Simulation summary

Crystal	Space group	System	Theory	Density of states within about 0.4 eV of the Fermi level [states/eV per atom]
molybdenum mononitride	P6₃/mmc, hexagonal	W_Mo (site 1 of 2), -0.8% (0001) epitaxial strain, dopant fraction 1/16	DFT-r2SCAN	0.373
TaNbVN3	P3m1	neutral N vacancy (next to 3 Nb and 3 Ta), 24-atom cell	LAK	0.208
YCI	-	Te_I in a sheet, on 1 of 8 sublattice sites	AM05	0.262
Cd2SSe	R-3m	neutral S-on-Se antisite, 28-atom cell	WC	0.116